Calculated properties

At the PBE level, TiC on nitride planes Al·Al·Al·Al·Ga·Ga·Ga on GaN at +0% strain, In in channel plane 2 (remark: planes in order from the GaN) shows a sheet concentration N_s of 0.000 10¹²/cm², an avg. barrier height of 2.34 eV and a smallest buckling of any nitride plane of 0.59 angstrom.